We ran HSE06 with spin–orbit coupling on n-type conduction in SrGaAlSe4 (space group P4/nbm) and found that its maximum S²σ/τ at room temperature is 3.5 ×10¹⁰ W/(m K² s), its maximum S²σ/τ at 600 K is 14 ×10¹⁰ W/(m K² s) and its maximum S²σ/τ at 900 K is 26 ×10¹⁰ W/(m K² s).
We ran r²SCAN with spin–orbit coupling on mobile holes (h⁺) in K2NaAlP2 (space group Ibam) and found that its maximum S²σ/τ at room temperature is 9.6 ×10¹⁰ W/(m K² s), its maximum S²σ/τ at 600 K is 20 ×10¹⁰ W/(m K² s) and its maximum S²σ/τ at 900 K is 28 ×10¹⁰ W/(m K² s).
We ran r²SCAN with spin–orbit coupling on n-type conduction in Ga3O3(PO4) (space group R3m) and found that its maximum S²σ/τ at room temperature is 2.5 ×10¹⁰ W/(m K² s), its maximum S²σ/τ at 600 K is 6.8 ×10¹⁰ W/(m K² s) and its maximum S²σ/τ at 900 K is 12 ×10¹⁰ W/(m K² s).
We ran HSE06 with spin–orbit coupling on electrons in MgCd3Se4 (space group P-43m) and found that its maximum S²σ/τ at room temperature is 1.5 ×10¹⁰ W/(m K² s), its maximum S²σ/τ at 600 K is 4.2 ×10¹⁰ W/(m K² s) and its maximum S²σ/τ at 900 K is 7.5 ×10¹⁰ W/(m K² s).